Rh(cyclo[CH2CHCHCHCHCH]) adsorbed on Rh(111) by optB88-vdW//rev-vdW-DF2 (remark: the same calculation in rev-vdW-DF2 missed its lab check) → reaction energy of formation from solid rhodium, gaseous CH4 and gaseous H2 5.62 eV
BN adsorbed on Ru(0001) by r2SCAN+rVV10//rev-vdW-DF2 (remark: the same calculation in rev-vdW-DF2 missed its lab check) → energy of formation from BH3(g), NH3(g) and H2(g) -1.20 eV
NH* on Al-terminated RuAl(100) by rev-vdW-DF2 (remark: this method missed its lab check) → formation energy referenced to gas-phase NH3 and H2 -0.24 eV
TaSi2 in P6222, neutral Si vacancy, rich limits set by the pure elements or spontaneous vacancies, ignoring other compounds by RPBE on r2SCAN geometries (remark: not checked against measurements) → E_f (Ta-rich) 1.15 eV, E_f (Si-rich) 1.81 eV
CoH adsorbed on the Co(0001) surface by optB88-vdW//rev-vdW-DF2 (remark: the same calculation in rev-vdW-DF2 missed its lab check; some starts fell apart, so it may be short-lived) → E_form (ref. Co(s), H2(g)) 0.78 eV
Cl_O in amorphous In-Ga-Zn-O (In:Ga:Zn = 5:1:6), parent site O, CN = 3: Ga 1.84 Å, In 2.06 Å, In 2.16 Å, Fermi level: CBM, references: ½Cl2, ½O2 by HSE06 hybrid DFT (remark: a learned potential made the glass; not checked against measurements; one site in one model) → defect formation energy, q = +1 1.88 eV
cyclo[CH2CH2CH2CH2CH] adsorbed on N-terminated ε-TaN(10-11) by r2SCAN+rVV10//rev-vdW-DF2 (remark: the same calculation in rev-vdW-DF2 missed its lab check) → formation energy referenced to gas-phase CH4 and H2 2.88 eV
interstitial Cl in amorphous In-Zn oxide (In:Zn = 5:1), at a site where it rests at charge -1 as a chloride ion, with Cl bonded to In at 2.55 Å, In at 2.89 Å, Fermi level at the conduction band minimum, against ½Cl2 by HSE06 hybrid DFT (remark: a learned potential made the glass; not checked against measurements; one site in one model) → defect formation energy, q = -1 -0.57 eV
CH3C(O)CHC(CH2)O adsorbed on the Ni(111) surface by RPBE//rev-vdW-DF2 (remark: the same calculation in rev-vdW-DF2 missed its lab check) → energy of formation from CH4(g), H2O(g) and H2(g) 7.34 eV
CHCHCHC adsorbate on γ-phase TiAl(110) with Al termination by RPBE//rev-vdW-DF2 (remark: the same calculation in rev-vdW-DF2 missed its lab check) → formation energy referenced to gas-phase CH4 and H2 5.20 eV
F_O in amorphous In-Ga-Zn-O (In:Ga:Zn = 3:2:1), O site, original bond lengths Ga–O 1.91 Å, In–O 2.17 and 2.21 Å, Zn–O 2.24 Å, EF at the CBM, referenced to ½F2 and ½O2 by HSE06 hybrid DFT (remark: a learned potential made the glass; not checked against measurements; one site in one model) → defect formation energy, q = +1 -1.13 eV, defect formation energy, q = -1 0.87 eV
F on O's site in amorphous InGaZnO4 (cooled at 270 K/ps), at an O site originally bonded to Ga at 1.88 Å, In at 2.08 Å, Zn at 2.28 Å, In at 2.36 Å, Fermi level at the conduction band minimum, against ½F2 and ½O2 by HSE06 hybrid DFT (remark: a learned potential made the glass; not checked against measurements; one site in one model; includes a lasting rearrangement of the glass) → defect formation energy, q = -1 0.14 eV
atomic H adsorbed on Si-terminated MnP-type RhSi(011) (axes b < a < c) by optB88-vdW//rev-vdW-DF2 (remark: the same calculation in rev-vdW-DF2 missed its lab check) → formation energy relative to H2(g) -0.31 eV
N on O's site in amorphous Ga2O3, at an O site originally bonded to Ga at 1.86 Å, Ga at 1.94 Å, Ga at 2.05 Å, Ga at 2.08 Å, Fermi level at the conduction band minimum, against ½N2 and ½O2 by HSE06 (relaxed in HSE06) (remark: a learned potential made the glass; not checked against measurements, and a related check on crystals missed; one site in one model) → defect formation energy, q = +1 5.83 eV, defect formation energy, q = 0 4.71 eV, defect formation energy, q = -1 3.04 eV
SiH2N(C(CH3)(NCH3))(CH3) adsorbed on a nickel/silicon-terminated NiSi(111) slab by RPBE//rev-vdW-DF2 (remark: the same calculation in rev-vdW-DF2 missed its lab check) → formation energy relative to CH4(g), NH3(g), SiH4(g) and H2(g) 4.55 eV
CH2N* on Si-terminated t-WSi2(112) by optB88-vdW//rev-vdW-DF2 (remark: the same calculation in rev-vdW-DF2 missed its lab check) → energy of formation from CH4(g), NH3(g) and H2(g) 0.76 eV
N2 molecule at an interstitial site in amorphous InGaZnO with an In:Ga:Zn ratio of 1:1:4, vs. gas-phase N2, Fermi level set to the CB edge, site by a void, relaxed structure for q = 0: N2 molecule, zero metal coordination on each N by HSE06 hybrid DFT (remark: a learned potential made the glass; not checked against measurements; without dispersion; one site in one model) → defect formation energy, q = 0 0.67 eV
iPr-amd adsorbed on Cu(111), iPr-amd: N,N'-diisopropylacetamidinate by optB88-vdW//rev-vdW-DF2 (remark: the same calculation in rev-vdW-DF2 missed its lab check) → energy of formation from CH4(g), NH3(g) and H2(g) 5.78 eV
adsorbed O atom on C-precovered Ir(111), C precoverage 3.9 × 10¹⁴ cm⁻², cell cross-section 1.03 nm^2 by optB88-vdW//rev-vdW-DF2 (remark: the same calculation in rev-vdW-DF2 missed its lab check on clean surfaces; the search may have missed a lower arrangement of the layer) → formation energy referenced to gas-phase H2O and H2 0.85 eV, adsorption energy penalty vs. the clean surface (positive = weaker binding) 0.45 eV
V_O defect in amorphous In-Ga-Zn oxide, In/Ga/Zn = 2/1/3, 4 sites averaged, 3 In and 1 Zn around the O site, EF at the conduction band minimum, chemical potential referenced to ½O2 by HSE06 hybrid DFT (remark: a learned potential made the glass; not checked against measurements; some of its traps are shallow in r2SCAN, and may ionise in a larger cell) → defect formation energy, q = 0 3.45 eV
MoF adsorbate on a tetragonal MoSi2(112) slab with Si termination and a pre-existing F adlayer of 12.1 atoms nm⁻², cell cross-section 1.24 nm^2 by RPBE//rev-vdW-DF2 (remark: the same calculation in rev-vdW-DF2 missed its lab check on clean surfaces; the surface itself rearranges; may include a further rebuilding of the surface) → reaction energy of formation from solid molybdenum, gaseous HF and gaseous H2 -0.13 eV
SiH2Br adsorbed on the Mo(321) surface by RPBE//rev-vdW-DF2 (remark: the same calculation in rev-vdW-DF2 missed its lab check) → energy of formation from SiH4(g), HBr(g) and H2(g) -2.38 eV
SiI3* on Si-terminated Mo3Si(110) by RPBE//rev-vdW-DF2 (remark: the same calculation in rev-vdW-DF2 missed its lab check) → energy of formation from HI(g), SiH4(g) and H2(g) -2.88 eV
CH3CHCH adsorbed on Si-terminated IrSi(011) (axes b < a < c) by r2SCAN+rVV10//rev-vdW-DF2 (remark: the same calculation in rev-vdW-DF2 missed its lab check) → formation energy referenced to gas-phase CH4 and H2 2.30 eV